r2SCANh gives Sr8Pt8Te9O47 in #1 (without spin polarization) a calculated density of 6.67 g/cm³.
r2SCAN meta-GGA gives a (130) slab of HfZr2N4 in #36 a γ_surf of 1.66 J/m².
r2SCAN+rVV10 predicts that Li2BaMg2Si2 in #166 has a shear modulus of 35 GPa and a tensile modulus of 83 GPa.
r2SCAN meta-GGA predicts that a (011) slab of Y2NiInSn5 in #38 (without spin polarization) has a γ_surf of 0.90 J/m².